1. protonolysis reaction MoO2(NH2)Br(g) + NH3(g) → MoO2(NH2)2(g) + HBr(g): ωB97X-D3(BJ) length of the newly formed Mo–N bond in the first product 1.93 Å, Mo-N Mayer BO (bond formed, product 1) 1.02, Hirshfeld charge of Mo in the first product 0.94 e, r(H–Br) for the bond formed in the second product 1.42 Å, Mayer bond order of the second product's new hydrogen–bromine bond 0.99